DFT results

ordered Ge0.25Si0.75O2 (space group Immm, #71), +1.5% equibiaxial strain in (010) by HSE06@PBE => computed minimum vertical band gap 5.397 eV
ordered MoS1.75Se0.25 (space group Cm, #8), +1.5% uniaxial deformation along [010] by HSE06@PBE => computed minimum vertical band gap 1.872 eV
NaLaTi2O6 (space group Fm-3m) by DFT (PBEsol) => computed minimum vertical band gap 1.795 eV
Al3B5N8 (space group Pmm2, #25), at 1.5 gigapascals by HSE06@PBE (remark: doubtful: the step to a band edge, which was taken from another method's bands, may not hold here) => computed minimum vertical band gap 4.932 eV